Computed values

According to r2SCAN meta-GGA, a (110) slab of dinickel boride (Ni₂B) (space group I4/mcm, no. 140) (top layer Ni, then 2 B and, on the other side, top layer 2 Ni, then Ni) has a mean surface energy of 2.65 J/m² and a mean tensile surface stress averaged over directions of 2.5 N/m. According to r2SCAN meta-GGA, a (010) slab of LaRu₂RhB₂ (space group Cmmm, no. 65) (top layer LaRh, then B and, on the other side, top layer B, then 2 Ru) has a mean surface energy of 2.06 J/m² and a mean tensile surface stress averaged over directions of 0.9 N/m. According to r2SCAN+rVV10, a (110) slab of Hg₃SeS₂ (space group Cmc2₁, no. 36) (top layer Hg₂S₂, then Hg₂SeS and, on the other side, top layer Hg₂SeS, then Hg₂SeS) has a mean surface energy of 0.27 J/m² and a mean tensile surface stress averaged over directions of 0.0 N/m. According to r2SCAN meta-GGA, a (0001) slab of CrNb₃S₆ (space group P6₃22, no. 182) (top layer Cr, then 3 S and, on the other side, top layer 3 S, then 3 Nb) has a mean surface energy of 0.83 J/m² and a mean tensile surface stress averaged over directions of -0.5 N/m. According to r2SCAN meta-GGA, a (110) slab of Ag₂Te₂O₇ (space group Imma, no. 74) (top layer a half layer of O, then O and 2 O) has a mean surface energy of 0.81 J/m² and a mean tensile surface stress averaged over directions of 1.9 N/m. According to r2SCAN meta-GGA, the (001) surface of Sr4PtZr3O12 (space group P-1) (ending in Sr2O2 over 2 O and, on the other side, ending in 2 O over 2 Zr) has a mean surface energy of 1.23 J/m² and a mean tensile surface stress averaged over directions of 1.0 N/m. According to r2SCAN meta-GGA, a (010) slab of Y₃Ir₂PdIn₂Sn (space group Amm2, no. 38) (top layer a half layer of In, then Ir and, on the other side, top layer a half layer of In, then YPdSn) has a mean surface energy of 1.36 J/m² and a mean tensile surface stress averaged over directions of 1.0 N/m. At the r2SCAN+rVV10 level, the (0001) surface of Mo2TeSe2S (space group P3m1) (ending in Se over Mo, Se and Te and, on the other side, ending in Se over Mo, Se and S) shows a mean surface energy of 0.20 J/m², a cleavage energy of 24.6 meV/Å² and a mean tensile surface stress averaged over directions of 0.1 N/m. At the r2SCAN meta-GGA level, a (111) slab of Mg₄Rh₇P₆ (space group Im3̄m, no. 229) (top layer Rh, then 3 P and, on the other side, top layer 3 P, then Mg₄Rh₆) shows a mean surface energy of 1.30 J/m² and a mean tensile surface stress averaged over directions of 1.5 N/m. At the r2SCAN meta-GGA level, the (101) surface of BaPtSi3 (space group I4mm) (ending in half a plane of Ba over Si) shows a mean surface energy of 0.95 J/m² and a mean tensile surface stress averaged over directions of 2.0 N/m. According to r2SCAN+rVV10, a (101) slab of AgCuCdSnSe₄ (space group I4̄, no. 82) (top layer Se, then Cd and, on the other side, top layer Cu, then Se and Ag) has a mean surface energy of 0.46 J/m² and a mean tensile surface stress averaged over directions of 0.1 N/m. At the r2SCAN meta-GGA level, the (110) surface of Zn2GeSiAs4 (space group I-4) (ending in ZnSiAs2 over ZnGeAs2 and, on the other side, ending in ZnGeAs2 over ZnSiAs2) shows a mean surface energy of 0.74 J/m², an empty surface states below conduction bottom of 0.44 eV and a mean tensile surface stress averaged over directions of 0.8 N/m.